Computed values

compound & space group & case & method & remark & result & expt. \\
\hline
orthorhombic TaFeIrNi & Pmmm & - & PBEsol & - & volume per atom 13.0 Å³/atom & - \\
cubic NbAu$_7$ & Fm$\bar{3}$m & - & LDA & doubtful: a missing or small moment may come from starting with too little spin, or none & mean density of states in a window of roughly ±0.2 eV centred on E$_F$ 1.164 states/eV per atom & - \\
triclinic Mg$_2$SiGeP$_2$As$_2$ & P1 & P1 ordering, 50% unlike pairs & HSE06 & - & relative energy vs. the C2 ordering with 67% heteroatomic pairs 2.813 meV/atom & - \\
MoFe4Au & F-43m & -1% biaxial strain in the (001) plane & PBEsol & doubtful & net magnetic moment μ 1.02 μB per atom & - \\
tetragonal NaTaF$_6$ & P4$_2$/mcm & +6.75% shear deformation between [001] and [110] & HSE06 & doubtful & average electron effective mass 6.77 m_0 & - \\
monoclinic Na$_2$AlGaS$_4$ & C2 & - & DD-r2SCANH & - & calculated minimum vertical band gap 4.715 eV & - \\
TiV2Cr & Immm & - & r2SCAN+rVV10 & - & volume per atom 13.5 Å³/atom & - \\
hexagonal YOs$_3$B$_2$ & P6/mmm & - & HSE06 & - & mean density of states in a window of roughly ±0.2 eV centred on E$_F$ 0.435 states/eV per atom & - \\
tetragonal LaIrAl$_6$ & P4/mmm & - & r2SCAN-L & - & volume per atom 19.2 Å³/atom & - \\
Pd5PtC2 & C2 & - & r²SCAN & - & mean density of states in a window of roughly ±0.2 eV centred on E$_F$ 0.416 states/eV per atom & - \\
monoclinic TaPtSe$_3$Te & Cm & (100) in-plane biaxial strain of +1% & rev-vdW-DF2 & - & volume per atom 23.6 Å³/atom & - \\
rhombohedral Sr$_3$Bi$_2$Se$_6$ & R$\bar{3}$m & under uniaxial strain of -2.4% in the [1$\bar{1}$00] direction & r2SCAN+D3(BJ) & - & calculated minimum vertical band gap 1.042 eV & - \\
B-Ta$_2$O$_5$ & C2/c & +2% biaxial strain parallel to (100), zero out-of-plane strain & G0W0+BSE & - & binding energy of the lowest Q = 0 exciton 0.439 eV; excitation energy of the lowest-lying bright excitonic state 4.633 eV; BSE refractive index at 589 nm 2.327 & unstrained Ta2O5 (phase not stated): refractive index 2.24 (single crystal, at 514.5 nm) \\
rhombohedral Al$_7$NAs$_6$ & R3m & - & PBEsol & doubtful: the gap is so narrow that the bands may be crossed or inverted & calculated VBM–CBM gap 0.12 eV & - \\
NaBiW2O8 & C2/m & - & HSE06 & - & formation energy from the elements -1.99 eV per atom & - \\
cubic CaCu$_4$In & F$\bar{4}$3m & +3% biaxial strain parallel to (110), zero out-of-plane strain & PET-OMat-S (machine-learned potential) & - & strain energy 15.37 meV/atom; mean in-plane stress σ$_∥$ (positive = tensile) 4.750 GPa & - \\